| Crystal | Symmetry | Theory | Result |
|---|---|---|---|
| Mo2NbTi | P4/mmm, tetragonal | r2SCAN | main component Vzz of the EFG tensor at Ti 0.15 ×10²¹ V/m²; (Vxx − Vyy)/Vzz at the Ti site 0.00; magnitude of the Ti quadrupole coupling constant 0.894 MHz; highest NQR transition frequency for Ti 0.192 MHz; main component Vzz of the EFG tensor at Nb -1.16 ×10²¹ V/m²; (Vxx − Vyy)/Vzz at the Nb site 0.00 |
| VSbO2F6 | P-1, triclinic | r2SCAN+rVV10 | main component Vzz of the EFG tensor at V -7.06 ×10²¹ V/m²; (Vxx − Vyy)/Vzz at the V site 0.40; magnitude of the V quadrupole coupling constant 8.88 MHz; highest NQR transition frequency for V 1.87 MHz; main component Vzz of the EFG tensor at Sb 8.16 ×10²¹ V/m²; (Vxx − Vyy)/Vzz at the Sb site 0.41 |